- (11-20)-oriented NiCo2Ge2 surface (P-6m2), 7.7 Å film: HSE06 (remark: not the ground state; doubtful: it includes the strain energy of another functional's geometry) surface energy 1.2 J/m^2
- TaB (Cmcm), chlorine substituting for boron (ClB), 7.14% Cl: LDA density of states N(E) averaged over approximately E_F ± 0.4 eV 0.301 states/eV per atom
- LaSc2Ga4 (Immm), (100) surface, 8.1 Å film: PBEsol work function 3.8 eV
- Fr2TlTaO4 (Imm2), neutral Tl-on-Ta antisite, 32-atom cell: optB88-vdW total spin moment per cell 2 μB, max. atomic spin moment m_s 0.331 μB
- (100)-oriented TaMo surface (C2/m), 15.9 Å film: MS0 work function 3.9 eV
- Cu7Ge (Immm): HSE06 computed band-gap energy 0.0 eV
- Ni12ZnSb3 (P4/mmm), silver substituting for nickel (AgNi) (site 3 of 5), 4.17% Ag: TM density of states N(E) averaged over approximately E_F ± 0.4 eV 0.776 states/eV per atom
- Cs4AgI3 (Cmmm), mercury substituting for silver (HgAg), 1 in 4: HSE06 computed maximum bandgap in the neighbourhood of the Fermi energy 1.863 eV, computed HOMO-LUMO energy gap ΔE_HL 0.501 eV, total spin moment per cell 1 μB, max. atomic spin moment m_s 0.314 μB
- ZrMoSi4C6 (Pmm2), Nb substituting for Zr, 1 in 4: r2SCAN+rVV10 density of states N(E) averaged over approximately E_F ± 0.4 eV 0.208 states/eV per atom
- CsMgBi (P4/nmm): HSE06 computed band-gap energy 1.1 eV
- NbW4Mo (C2/m): r2SCAN density of states N(E) averaged over approximately E_F ± 0.2 eV 0.377 states/eV per atom
- Ta5Mo4 (I4/mmm): PET-OMat-S (machine-learned potential) ΔH_f -0.2 eV atom⁻¹